When Sn4Pt2Mn (space group R-3m) is calculated with DFT-LDA, the electronic DOS in a window of about ±0.4 eV centered on the Fermi energy is 0.455 states/eV per atom, the near-EF spin polarization is -20.55 % and the largest local magnetic moment (spin contribution) is 3.390 Bohr magnetons.
When the (110) facet of Ni3Te2Se4 (space group C2/m) (14.4 Å film) is calculated with DFT (PBEsol), the work function Φ is 5.14 eV.